## amorphous In-Ga-O with In:Ga = 1:5, O atom (bonded to 1 In and 2 Ga at 1.84 to 2.10 Å), quenched sample no. 4, free of defects
HSE06 on r2SCAN geometries results
remark: such values missed their lab check; a learned potential made the glass
quadrupole coupling C_Q of ¹⁷O: 4.75 MHz

## amorphous In-Ga oxide (In:Ga = 2:1), O atom (bonded to 1 In and 2 Ga; 3.16 Å from the defect) at interstitial H (charge +1; as a hydroxyl; nearest metals In at 2.3 Å, In at 2.6 Å, In at 2.7 Å, In at 2.7 Å and Ga at 3.0 Å)
HSE06 on r2SCAN geometries results
remark: such values missed their lab check; a learned potential made the glass
quadrupole coupling C_Q of ¹⁷O: -4.01 MHz

## amorphous In-Ga-Zn oxide (In:Ga:Zn = 3:2:1), O atom (bonded to 3 In and 1 Zn; 3.78 Å from the defect) at interstitial H (charge +1; as a hydroxyl; nearest metals In at 2.5 Å, Zn at 2.5 Å, Zn at 2.8 Å, In at 2.9 Å and In at 3.0 Å)
HSE06 on r2SCAN geometries results
remark: such values missed their lab check; a learned potential made the glass
quadrupole coupling C_Q of ¹⁷O: 2.98 MHz

## amorphous indium gallium zinc oxide with an atomic ratio of In:Ga:Zn = 1:4:1, O atom (bonded to 1 In, 1 Ga and 1 Zn; 2.91 Å from the defect) at an O vacancy holding one H (charge -1; as H on metal; the missing O was bonded to 3 Ga; nearest metals Ga at 1.7 Å, Ga at 1.7 Å, Ga at 1.7 Å, Ga at 3.5 Å and Ga at 3.7 Å)
r2SCAN results
remark: such values missed their lab check; a learned potential made the glass; metals trap two of the electrons, and in HSE06 such forms are almost never as stable as charge +1; the sign means little, as η is near 1
quadrupole coupling C_Q of ¹⁷O: -4.58 MHz
field-gradient asymmetry η: 0.96

## amorphous Ga-Zn-O with Ga:Zn = 5:1, O atom (bonded to 2 Ga and 1 Zn; 2.92 Å from the defect) at interstitial H (charge -1; as a hydroxyl; nearest metals Ga at 2.4 Å, Ga at 2.5 Å, Ga at 2.5 Å, Ga at 2.6 Å and Zn at 2.6 Å)
HSE06 on r2SCAN geometries results
remark: such values missed their lab check; a learned potential made the glass; metals trap two of the electrons; includes a lasting rearrangement of the glass
quadrupole coupling C_Q of ¹⁷O: 5.13 MHz

## InGaZnO4 in the amorphous state, O atom (bonded to 1 In, 1 Ga and 2 Zn; 3.06 Å from the defect) at an O vacancy with one H 2.7 Å away (charge -1; as H on metal; the missing O was bonded to 1 In and 2 Zn; the metals nearest to the vacant site are Zn at 1.2 Å, Zn at 1.8 Å, In at 2.3 Å, Ga at 2.9 Å and Ga at 2.9 Å)
LAK on r2SCAN geometries results
remark: such values missed their lab check; a learned potential made the glass; metals trap two of the electrons, and in HSE06 such forms are almost never as stable as charge +1
quadrupole coupling C_Q of ¹⁷O: 1.48 MHz

## amorphous indium gallium zinc oxide with an atomic ratio of In:Ga:Zn = 2:3:1, O atom (bonded to 2 Ga and 1 Zn at 1.84 to 2.07 Å), quenched sample no. 7, free of defects
r2SCAN results
remark: such values missed their lab check; a learned potential made the glass
quadrupole coupling C_Q of ¹⁷O: 5.87 MHz
field-gradient asymmetry η: 0.49

## amorphous In-Zn-O with In:Zn = 2:1, O atom (bonded to 3 In and 1 Zn at 2.08 to 2.15 Å), quenched sample no. 4, free of defects
r2SCAN results
remark: such values missed their lab check; a learned potential made the glass
quadrupole coupling C_Q of ¹⁷O: 2.61 MHz
field-gradient asymmetry η: 0.89

## amorphous In-Ga oxide (In:Ga = 1:2), O atom (bonded to 2 In and 1 Ga; 2.97 Å from the defect) at an O vacancy with one H 2.7 Å away (charge -1; as H on metal; the missing O was bonded to 1 In and 2 Ga; the metals nearest to the vacant site are Ga at 0.8 Å, In at 2.3 Å, Ga at 2.8 Å, Ga at 3.2 Å and Ga at 3.5 Å)
LAK on r2SCAN geometries results
remark: such values missed their lab check; a learned potential made the glass; metals trap two of the electrons, and in HSE06 such forms are almost never as stable as charge +1; the sign means little, as η is near 1
quadrupole coupling C_Q of ¹⁷O: -4.42 MHz

## amorphous Ga-Zn-O with Ga:Zn = 2:1, O atom (bonded to 2 Ga and 1 Zn; 3.90 Å from the defect) at an O vacancy holding one H (charge -1; as H on metal; the missing O was bonded to 2 Ga and 2 Zn; nearest metals Ga at 1.8 Å, Zn at 2.1 Å, Zn at 2.1 Å, Ga at 2.4 Å and Ga at 3.3 Å)
r2SCAN results
remark: such values missed their lab check; a learned potential made the glass; metals trap two of the electrons; includes a lasting rearrangement of the glass
quadrupole coupling C_Q of ¹⁷O: 4.92 MHz
field-gradient asymmetry η: 0.88

## amorphous indium gallium zinc oxide with an atomic ratio of In:Ga:Zn = 1:3:6, O atom (bonded to 1 Ga and 3 Zn; 2.59 Å from the defect) at an O vacancy with one H 2.3 Å away (charge -1; as H on metal; the missing O was bonded to 1 Ga and 3 Zn; the metals nearest to the vacant site are Ga at 1.5 Å, Zn at 1.7 Å, Zn at 1.7 Å, Zn at 2.6 Å and In at 3.4 Å)
HSE06 on r2SCAN geometries results
remark: such values missed their lab check; a learned potential made the glass; metals trap two of the electrons, and in HSE06 such forms are almost never as stable as charge +1
quadrupole coupling C_Q of ¹⁷O: -2.59 MHz

## amorphous In-Ga-Zn oxide (In:Ga:Zn = 4:1:1), O atom (bonded to 1 In, 1 Ga and 1 Zn; 3.35 Å from the defect) at an O vacancy holding one H (charge +1; as H on metal; the missing O was bonded to 2 In, 1 Ga and 1 Zn; nearest metals Ga at 1.9 Å, In at 2.3 Å, Zn at 2.5 Å, In at 2.7 Å and In at 3.9 Å)
LAK on r2SCAN geometries results
remark: such values missed their lab check; a learned potential made the glass
quadrupole coupling C_Q of ¹⁷O: 5.40 MHz